DFT results

| compound | symmetry | system | theory | result |
|---|---|---|---|---|
| tetragonal Ga3HfNi12 | #123 | under biaxial strain of +2% in the (001) plane | DFT-LDA | largest on-site spin moment 0.000 μ_B; strain energy 5.018 meV atom⁻¹; average in-plane stress (tensile positive) 3.618 GPa |
| tetragonal BaCaCd2O4 | #123 | - | MACE-MPA-0 (machine-learned potential) | average volume per atom 16.5 Å^3/atom |
| monoclinic C6NbTa2W3 | #8 | - | DFT (PBEsol) | average volume per atom 10.8 Å^3/atom |
| NiW2 | Fm-3m | - | MACE-MPA-0 (machine-learned potential) | formation enthalpy 0.78 eV atom⁻¹ |